First-principles data

We ran RPBE on one Mn adatom on the Cu(110) surface biaxially compressed by 1.5% (remark: the same calculation in r2SCAN+rVV10 missed its lab check on metal adatoms) and found that its adsorption energy referenced to the isolated gas-phase atom (negative if bound) is -2.416 eV.
When a W adatom on Pt(100) is calculated with RPBE (remark: the same calculation in r2SCAN+rVV10 missed its lab check on metal adatoms; the adatom is metastable, as it's lower once it enters or rearranges the surface), the adsorption energy referenced to the isolated gas-phase atom (negative if bound) is -7.151 eV.